Crystal  Case  Theory  Remark  Length of the new Ga-Br bond in the product [Å]
adsorbate-free amorphous InGaZnO4  etch step *GaBr2 + HBr(g) → *GaBr2-Br + H (on 1 Br) (HBr splitting its H-Br bond; once the site has reacted with 2 HBr), at a site with one Ga that starts bonded to O at 1.86, O at 1.96, O at 2.01, O at 2.03 and Br at 2.36 Å, 1.16 nm² cell  r2SCAN+rVV10  one patch of a glass that a learned potential made; the reference surface relaxed to a lower form; the site starts with other ligands than the equation's  2.43